Calculated properties

Compound, Symmetry, Case, Method, Remark, Result
ordered MnPS1.5Te1.5, -, 2D slab, DFT (PBEsol), doubtful, WF 4.85 eV
Hf1 Pt1 Se4, P2/m, -0.5% biaxial strain in the (100) plane, r2SCAN+D3(BJ), -, largest Hf–ligand distance in the first coordination shell 2.662 Å; strain component in the direction normal to (100) 0.452 %
rhombohedral Ba2BiTaO6, -, +2% biaxial strain in the (0001) plane, DFT (PBEsol), -, strain energy E_s 8.695 meV per atom; average in-plane stress (tensile positive) 4.607 GPa
ordered Sr0.5Ba0.5RuO3, P4/mmm, -, DFT (PBE), -, spin polarisation of the electronic states near the Fermi level 1.78 %
GaB5N5P, P3m1, -, rev-vdW-DF2, -, D(E) averaged from about 0.4 eV below to about 0.4 eV above E_F 0.135 states/eV per atom
Mo3 S6 Se2 Ta1, Pm, -, optB88-vdW, doubtful, D(E) averaged from about 0.4 eV below to about 0.4 eV above E_F 0.251 states/eV per atom
Co2 O3 Zn1, C2/m, spins ferromagnetic, vdW-DF-cx, -, net magnetization 0.99 μ_B/atom
Cd1 Cu2 Zr1, Fm-3m, -, MS2, -, computed energy band gap 0.00 eV